First-principles data

formula  symmetry  case  theory  remark  result
aqueous cleavage of the Si-O bond of Si(NH2)(OH)2-OSiH3 (a cluster model of silicon oxynitride) by HO2⁻ (keeping its O-O bond)  -  3 added explicit waters, c(etchant) = 1 mol/L, along the associative path  DLPNO-CCSD(T)/CBS//B3LYP-D4 plus ωB97M-V/SMD solvation  this method missed its lab check  largest free energy barrier at 25 °C measured from the reactants or any preceding minimum 47.9 kJ mol⁻¹; decadic logarithm of the Eyring–Polanyi rate per bond in s⁻¹ at 25 °C with etchant at 1 mol dm⁻³ 4.4
adsorbate-free In₂O₃(111) in the bixbyite structure  -  C atom (bonded to 3 H and N; 1.5 Å above the adsorbate-free surface's top heavy atom; one of 2 alike) of intact adsorbed Hf(NEtMe)4, adsorbate coverage of 0.56 per nm²  PBEsol ΔSCF on r2SCAN+rVV10 geometries  not checked against measurements  core-level C 1s binding-energy shift relative to C bonded to 3 H and N in gaseous Hf(NEtMe)4, a mean over 4 such atoms 0.14 eV
bare Re(0001) substrate  -  ordered monolayer of the amine C6H7N (R-NH2 → RNH2*, R = phenyl), 5.08 × 10¹⁴ molecules/cm², 2 per cell  BEEF-vdW on rev-vdW-DF2 geometries  not checked against measurements  work function of the bare surface 5.23 eV
(0001)-oriented α-Al₂O₃ with its surface hydroxylated to 15.3 bridging OH per nm²  -  N atom (in C4H13AlN; bonded to 3 C and Al) of the adsorbed product of the step O-H* + AlH3(NEtMe2) → O-AlH2(NEtMe2)* + H2, adsorbate coverage of 0.73 per nm²  r2SCAN+rVV10  the product may have lower forms  minimum bond distance r_min(N–C) 1.47 angstrom; maximum N–C bond length 1.49 angstrom; length of the N–Al bond 2.18 angstrom; height h above the top non-H atom of the adsorbate-free slab 3.1 angstrom
cobalt disilicide  Fm3̄m  Nb–vacancy defect pair (Nbᵢ–V_Co), in a hole beside the vacant site  RPBE + defect scattering theory  not checked against measurements  dilute-limit defect resistivity per at.% 20.2 μΩ cm per at.%
Mg-doped antipolar orthorhombic Pbca Hf₀.₅Zr₀.₅O₂ with 6.25% Mg on the cation sites and 3.12% charge-compensating O vacancies on the O sites  -  epitaxially strained to the (111) plane of the polar phase at +2% biaxial strain, in its own lowest-energy orientation, single Hf₁₅Zr₁₅Mg₂O₆₂ SQS  DFT (PBEsol)  not checked against measurements  energy difference from the polar Pca2_1 film, E − E_film(Pca2_1) -5.0 meV per formula unit
bare RuAl(110)  -  ordered monolayer of the amine C4H11N (R-NH2 → RNH2*, R = butyl), 3.19 molecules per nm², 2 per cell  rev-vdW-DF2  r2SCAN+rVV10's magnetism here may be an artefact  number of gauche dihedrals in the tail chains 0 per cell; average number of bonds to the surface 1 per molecule; average length of the bonds between the molecule's nitrogen and surface ruthenium 2.25 angstrom
wurtzite Al₀.₆₇Sc₀.₃₃N(0001) capacitor with Ru(0001) electrodes under short-circuit boundary conditions  -  8 cation planes thick, ordered alloy with zigzag chains of the rarer cation, hcp Ru strained to fit the film, abrupt single-domain model, with 1/3 N added for each outermost cation at its top interface, polarized toward the top interface, at the interface that the polarization points toward  r2SCAN+rVV10  not checked against measurements  out-of-plane separation Δz between the film's outermost cations and the electrode's terminating plane 2.80 angstrom; buckling of the first electrode layer 0.13 angstrom; Bader charge summed over the near half of the electrode, per interface area -0.17 e/nm²; average net charge on the film's outermost nitrogen atoms from Bader analysis -1.96 e; maximum protrusion of film nitrogen beyond the film's outermost cations 1.73 angstrom
germanium  Fd3̄m  ordered alloy with gallium at a site fraction x = 1/16 on the germanium sublattice, Ge₁₅Ga (R3m), uncharged cell, stretched in the [111] direction with all other strains free to relax  r2SCAN meta-GGA  -  shortest Ge–Ge bond length at peak stress among bonds present in the unstrained crystal 2.5 angstrom; max. Ge-Ge interatomic distance at max. stress (zero-strain neighbor list) 2.90 angstrom; smallest germanium–gallium separation at maximum stress between atoms that were neighbours at zero strain 2.53 angstrom; max. Ge-Ga interatomic distance at max. stress (zero-strain neighbor list) 2.75 angstrom
added fluorine atom in amorphous W₆₄B₂₀N₁₆  -  one cell, highest saddle on the easiest endless route, nearby W at 2.02, 2.07, 2.31, 2.41 Å, excluding ZPE  RPBE on rescaled r2SCAN geometries  not checked against measurements; a cell of the glass isn't fully settled; the settled glass's own saddles weren't calculated, which makes the barrier unsure; an unconverged hop may be higher; for H in metallic glasses such barriers are mostly above the measured ones; a learned potential made the glass  E_a,perm (per atom, vs. F₂ gas) 1.06 eV
reactant-complex minimum on the gas-phase potential energy surface for the protolysis ScCl₃ + CH₃C(O)OH → Sc(CH₃C(O)O)Cl₂ + HCl  -  in the singlet electronic state  r2SCAN-D4//ωB97X-D3(BJ)  not checked against measurements  H − H(separated reactants) at 298 K -167.6 kJ mol⁻¹
HfO₂ in the polar orthorhombic Pca2_1 structure with Se substituted on 1.56% of the anion sites  -  zero external stress, Hf₃₂O₆₃Se periodic cell, one domain, index 1 for the long axis and 3 for the polar axis, pointing along P relative to fluorite  r2SCAN+rVV10  -  frozen-ion piezoelectric stress coefficient e33 0.59 C m⁻²; e33 (internal-strain contribution) -2.04 C m⁻²; clamped-ion elastic constant C33 441 GPa
oxygen dangling bond (two aluminum neighbors) with added hydrogen close to the interface of amorphous Al₂O₃ on single-layer MoS₂  -  1.3 Å into the a-Al₂O₃ from interface 1  HSE06+D3(BJ)  one site in one model; the defect moves or rebonds away from this site; a lower structure may be missing; not checked against measurements  binding energy (positive if bound) relative to interstitial H 6.5 Å into the amorphous Al2O3 (Fermi level at mid-gap of monolayer MoS2) 1.25 eV; binding energy (positive if bound) relative to interstitial H 6.5 Å into the amorphous Al2O3 (Fermi level at the CBM of monolayer MoS2) 1.25 eV
WC  P-6m2  Sn on W's site  RPBE on r2SCAN geometries  not checked against measurements  solution energy of Sn relative to bulk Sn and bulk W 5.81 eV
an interstitial O2 molecule in amorphous In-Ga oxide (In:Ga = 1:5)  -  at a site beside a void where it rests at charge 0 as a triplet O2 molecule, with O bonded to no metal, and O bonded to no metal  HSE06 hybrid DFT  a learned potential made the glass; not checked against measurements, and a related check on crystals missed; one site in one model  transition level (0/2−) below E_c 1.03 eV; acceptor level (0/−) below E_c 1.39 eV; double acceptor level (−/2−) below E_c 0.67 eV
4H-silicon carbide  -  Ir in an interstitial position (Irᵢ), 4H polytype, charge +2, spin 1/2, about Cs symmetry, nucleus: Si with 4 C at 1.86 to 1.88 Å, 4.03 Å from the atom with the most spin  HSE06 hybrid DFT  this charge is never the stable one; sensitive to the k-mesh; the isotropic part lacks core polarization  isotropic hyperfine constant a(²⁹Si) -72.6 MHz; anisotropic ²⁹Si hyperfine constant b (A∥ = a + 2b) -7.95 MHz